Q: What does DD-PBE0 on HSE06 geometries give for the (H_i–Al_Zr) defect complex in ordered Hf0.5Zr0.5O2 in Pc, monoclinic (polar orthorhombic phase, alternating Hf/Zr (001) layers, charge state -1, S = 1/2, approximately C1 symmetry) (remark: this charge is never the stable one)?
A: The net spin on all the Al atoms is 0.00 electrons, the net spin on all the H atoms is 0.01 electrons, the net spin on all the Hf atoms is 0.15 electrons, the net spin on all the O atoms is 0.31 electrons and the net spin on all the Zr atoms is 0.53 electrons.

Task: estimate the ωB97M-V/C-PCM//B3LYP-D4 result for the aqueous cleavage of the Si-O bond of SiF-O at a corner of the cube Si8O12, whose other corners bear H (a cluster model of SiO2) by HF (3 further explicit waters, etchant at 1 mol/L, associative path) (remark: this method missed its lab check; the change with temperature is unreliable).
Answer: log10 of the Eyring rate per bond in s⁻¹ (80 °C, 1 mol/L of etchant) -0.2

Task: estimate the RPBE//rev-vdW-DF2 result for the reaction NiCp(NO)* → Ni(cyclo[CCHCHCHCH])(NO)* + H* on Ni/Si-terminated NiSi(111) precovered with 2.6 Si per nm² (supercell area of 1.16 nm²).
Answer: energy of the transition state relative to the gas-phase reactant 1.02 eV

Task: estimate the r²SCAN result for a Ga atom (bonded to 4 O; 3.77 Å from the defect) at an O vacancy (charge 0; the missing O was bonded to 1 Ga and 2 Zn; nearest metals Zn at 1.3 Å, Ga at 1.6 Å, Zn at 1.7 Å, Zn at 3.4 Å and Ga at 3.5 Å) in amorphous gallium zinc oxide with an atomic Ga:Zn ratio of 1:2 (remark: such values missed their lab check; a learned potential made the glass; the sign means little, as η is near 1).
Answer: quadrupole coupling C_Q of ⁷¹Ga 10.2 MHz and field-gradient asymmetry η 0.92

Task: estimate the rev-vdW-DF2 result for the band of the skeletal bend at CH bonded to two C and Mg (mixed with the bend of CH bonded to two C and Mg; the higher in wavenumber of 2 such; 2 modes per cell) at the reacting site after the step O-SiMe3* + MgCp2 → O-Mg(C5H5)* + Si(C5H5)Me3 (earlier: SiMe3(NMe2) binds at O-H and loses NMe2 as HNMe2) on α-cristobalite SiO2(101) with a single-silanol density of 4.9 nm⁻² (1.6 nm² surface cell) (remark: not checked against measurements; the product may have lower forms).
Answer: infrared intensity (per cell, field normal to the surface) 0.1 km/mol

Q: What does RPBE on r2SCAN+rVV10 geometries give for a short-circuited Ru(0001)/Hf0.5Zr0.5O2(111)/Ru(0001) capacitor with a polar Pca2_1 film (6 cation planes thick, ordered alloy, hcp Ru strained to fit the film, abrupt single-domain model, polarization counted from cubic fluorite, polarized from bottom to top, with one O vacancy just under cation plane 6 from the bottom (by its place in the cubic fluorite), on a site that is fourfold in the bulk, one per 45 Å², neutral cell) (remark: not checked against measurements; the vacancy moved to another sort of site, and these values are for that one)?
A: The vacancy formation energy (relative to O2 at 0 K, uncorrected) is 3.41 eV.

Q: What does ωB97X-D3(BJ) give for the gas-phase EtCp protonolysis (EtCp)Rh(CO)2 + HCOOH → Rh(HCOO)(CO)2 + EtCpH (EtCpH: 1-ethylcyclopentadiene)?
A: The reaction entropy at 298 K and 1 bar is 4.4 J/(mol K) and the zero-point contribution to the reaction enthalpy is -1.5 kJ/mol.

Task: estimate the r2SCAN+rVV10 result for the AcBbA BcCaB to AcBbA CaAbC sliding transition in a bilayer of α-In2Se3-type In2Te3 with the fourfold sides facing (stacking listed bottom to top, anions in uppercase) (remark: not checked against measurements; a layer's own planes slip at some shifts, so it may keep its form only by symmetry).
Answer: energy of a shear domain wall (Frenkel-Kontorova model) 0.651 eV/nm, energy of a tensile domain wall (Frenkel-Kontorova model) 1.175 eV/nm and width of a tensile domain wall (Frenkel-Kontorova model) 6.51 nm

Task: estimate the ωB97M-V//ωB97X-D3(BJ) result for the reactant complex of the gas-phase abstraction Ru(acac)3 + CH3 → Ru(CH3C(O)CHC(CH2)O)(acac)2 + CH4 (triplet; acac: acetylacetonate) (remark: not checked against measurements).
Answer: enthalpy at 298 K relative to the separated reactants -8.9 kJ/mol

Q: What does r2SCAN+rVV10 give for a bilayer of GaSe-type In2SSe (S-In-In-Se from the bottom) in AbbA BaaB stacking (stacking listed bottom to top, anions in uppercase) (remark: not checked against measurements)?
A: The electrostatic potential step (vacuum above minus below) is 304.3 mV and the electron transfer from the lower layer to the upper is 1.05 ×10¹² cm⁻².

Task: estimate the HSE06 result for Li on Mg's site next to Sc on Mg's site in MgO in Fm-3m (charge +1, spin 1/2, about Cs symmetry, nucleus: O with 5 Mg at 2.14 to 2.21 Å and 1 Li at 2.32 Å, with the most spin) (remark: HSE06, which gave the structure, may spread the hole too far).
Answer: principal ¹⁷O hyperfine value (smallest in size) 62.7 MHz, principal ¹⁷O hyperfine value (middle in size) 62.8 MHz, principal ¹⁷O hyperfine value (largest in size) -237 MHz and core-polarization part of the isotropic ¹⁷O hyperfine coupling 84.3 MHz

Task: estimate the B3LYP-D4/C-PCM with no outer waters result for aqueous [Al(C2H4NO2)3] (octahedral, singlet, ligand bound by 3 amine N and 3 carboxyl O; ligand, in any protonation state: glycinate).
Answer: highest harmonic wavenumber 3542 cm-1

Task: estimate the PBEsol on HSE06 geometries result for the (Nb_Zr–Ga_Zr) defect complex in monoclinic zirconia (charge +1, spin 1/2, about C1 symmetry, nucleus: Zr with 7 O at 2.04 to 2.31 Å, 2.31 Å from the atom with the most spin) (remark: a lower, rearranged state exists).
Answer: quadrupole coupling eQVzz/h of ⁹¹Zr -23.9 MHz and net spin on the atom (in its Voronoi cell) -0.010 electrons

Task: estimate the r²SCAN result for Mn on Al's site in α-Al2O3 in R-3c (net spin 4 μB at charge 0 and 5 μB at charge -1).
Answer: mass-weighted displacement ΔQ between the charge states (0/-1) 1.93 amu^½ Å and largest displacement of an atom between the charge states (0/-1) 0.19 Å

Task: estimate the PBEsol ΔSCF on r2SCAN+rVV10 geometries result for a C atom (in C6H14N; bonded to 3 H and C; one of 4 alike) of the adsorbed product of the step SiH3(NiPr2) → SiH3* + NiPr2* on clean Co(0001) surface (adsorbate coverage of 1.19 per nm²) (remark: its lab check passed, but had no case like this; the product may have lower forms).
Answer: core-level C 1s binding energy (from the Fermi level, calibrated to one measured line) 284.41 eV

Q: What does ωB97M-V//ωB97X-D3(BJ) give for the gas-phase dissociation TaCl4(Me-amd)⁺ → TaCl4 + Me-amd⁺ (rearranged) (Me-amd: N,N'-dimethylacetamidinato) (remark: not checked against measurements)?
A: The dissociation energy at 0 K is 3.90 eV.